Calculated properties

SnCdF$_{6}$ in R-3 / r2SCAN / high-frequency dielectric constant 2.21 / ε$_{ion}$ 3.41 / n 1.49 / optical birefringence 0.018 / reflectivity below the band gap 0.038 / electronic polarizability volume 8.22 Å³ per formula unit
ZrTe$_{5}$ in Cm / HSE06+SOC / intrinsic Seebeck coefficient at room temperature with DOS scattering -192 μV/K / intrinsic Seebeck coefficient at 600 K with DOS scattering -19 μV/K / intrinsic Seebeck coefficient at 900 K with DOS scattering 50 μV/K
Sr$_{3}$B$_{2}$O$_{6}$ in R-3c / r2SCAN / Fröhlich effective mass for holes 2.9 m₀ / m$_{e}$* (Fröhlich model) 0.48 m₀
Ge$_{3}$SeS$_{2}$ in P2$_{1}$/m / r2SCAN+SOC (remark: The undoped crystal's own electrons and holes change the coefficient by 10 μV/K or more up to 10¹⁸ per cm³ at 600 K and up to 10¹⁹ at 900 K, and the second set's often at heavier doping and lower temperature too. Those values, of which some even have their sign reversed, hang on the gap, and on giving electrons and holes the same relaxation time. r2SCAN usually makes a gap too narrow. HSE06 gives these bands a gap of 0.88 eV) / intrinsic electrical conductivity divided by the relaxation time at room temperature 1.6e-05 ×10¹⁸ per Ω m s / intrinsic electrical conductivity divided by the relaxation time at 600 K 0.016 ×10¹⁸ per Ω m s / intrinsic electrical conductivity divided by the relaxation time at 900 K 0.20 ×10¹⁸ per Ω m s